DFT results

| compound | symmetry | theory | result |
|---|---|---|---|
| Hf₂Pt | I4/mmm | DFT (r2SCAN) | states at Fermi level with spin-orbit coupling 0.48 per eV per atom; cohesive energy with spin-orbit coupling 6.52 eV/atom |
| F₆MgNi | R3̄m | r2SCAN+U+rVV10 | field gradient Vzz (Mg) -1.74 ×10²¹ V/m²; field gradient's asymmetry (Mg) 0.00; quadrupole coupling size (Mg) 8.35 MHz; highest NQR line (Mg) 2.51 MHz; field gradient Vzz (Ni) 2.17 ×10²¹ V/m²; field gradient's asymmetry (Ni) 0.00 |